Formula	Symmetry	System	Theory	Remark	Highest phonon wavenumber at q = 0 (without LO–TO splitting) [cm⁻¹]
HfCo2Al5	I4/mmm	-	PET-OMat-S (machine-learned potential)	without LO-TO splitting	377
ScPtAgAl	F-43m	-	GGA-PBEsol	without LO-TO splitting	262
InGa$_{5}$P$_{3}$As$_{3}$	Pmm2, orthorhombic	-	SevenNet-0 (machine-learned potential)	without LO-TO splitting	350
BaBiN$_{3}$	Pm$\bar{3}$m, cubic	-	MACE-MPA-0 (machine-learned potential)	without LO-TO splitting	449
GaAl$_{4}$SbAs$_{4}$	Imm2, orthorhombic	-	PET-OMAD-S (machine-learned potential)	without LO-TO splitting	356
W$_{2}$Zr$_{3}$C$_{5}$	R$\bar{3}$m, rhombohedral	-	PET-OMat-S (machine-learned potential)	without LO-TO splitting	661
HfTi$_{3}$Al$_{8}$	Cm, monoclinic	-	PET-OMat-S (machine-learned potential)	without LO-TO splitting	375
MoPt$_{5}$Cu$_{4}$	P4/mmm, tetragonal	-	EAM (force field)	without LO-TO splitting	234
FePtPdNi	P2/m	-	EAM (force field)	without LO-TO splitting	270
Bi$_{2}$S$_{2}$Te	I4/mmm, tetragonal	-	GGA-PBEsol	without LO-TO splitting	287
YAgMo$_{2}$O$_{8}$	P$\bar{3}$m1, trigonal	-	PET-MAD-S 1.6+D3(BJ) (machine-learned potential)	without LO-TO splitting	953
Na$_{2}$Al$_{2}$As$_{3}$	P2$_{1}$/c, monoclinic	ε$_{biax}$ = -1.2% in the (010) plane	GGA-PBEsol	without LO-TO splitting	379
C$_{18}$H$_{10}$Cl$_{2}$Sb$_{2}$O$_{4}$	P2$_{1}$/c, monoclinic	-	rVV10	without LO-TO splitting	3222
TiCo2NiAl2	Amm2	-	EAM (force field)	without LO-TO splitting	317
Y$_{2}$Pt$_{3}$PdZn$_{2}$	P3m1, trigonal	-	GGA-PBEsol	without LO-TO splitting	199
Hf$_{2}$NbGa$_{2}$	P4/mbm, tetragonal	-	GGA-PBEsol	without LO-TO splitting	273
Pd$_{5}$AuSb	P4/mmm, tetragonal	-	GGA-PBEsol	without LO-TO splitting	223
MnFe3	P63/mmc	-	GGA-PBEsol	doubtful; without LO-TO splitting	317
CuLi$_{2}$IrH$_{6}$	P$\bar{3}$m1, trigonal	-	SevenNet-0 (machine-learned potential)	without LO-TO splitting	2045
Nb$_{8}$Fe	I4/mmm, tetragonal	-	GGA-PBEsol	without LO-TO splitting	236
Pd3Sn4	C2/m	-	SevenNet-0 (machine-learned potential)	without LO-TO splitting	165
LaGeBi$_{2}$	P4/mmm, tetragonal	-	GGA-PBEsol	without LO-TO splitting	131
Rb$_{2}$KCrI$_{6}$	P$\bar{3}$m1, trigonal	-	SevenNet-l3i5 (machine-learned potential)	without LO-TO splitting	209
CoPtPdNi	P2/m, monoclinic	-	EAM (force field)	without LO-TO splitting	273